DFT results

| compound | symmetry | system | theory | remark | result |
|---|---|---|---|---|---|
| Si | Fd-3m | Hf on Si's site at the perfect 60° dislocation, Burgers vector 1/2⟨110⟩, line along ⟨110⟩, glide plane (111), core structure: glide set, with a 5/7 ring and its core atoms paired along the line, one defect per 15.4 Å of line | HSE06 on r²SCAN geometries | the same calculation in r2SCAN missed its lab check | dislocation binding energy of the defect with charge 0, positive if attractive 1.48 eV |
| SiC | F-43m | O on C's site at the C core of the 90° Shockley partial, Burgers vector 1/6⟨112⟩, line along ⟨110⟩, glide plane (111), core structure: glide set, with the double-period reconstruction, one defect per 12.3 Å of line | r²SCAN | this method missed its lab check in Si | defect–dislocation interaction energy at EF = Eg/2 above the VBM, attraction counted as positive, charge 0 at the core and +2 in bulk 2.19 eV; dislocation binding energy of the defect with charge +2, positive if attractive 0.46 eV; dislocation binding energy of the defect with charge 0, positive if attractive 3.59 eV |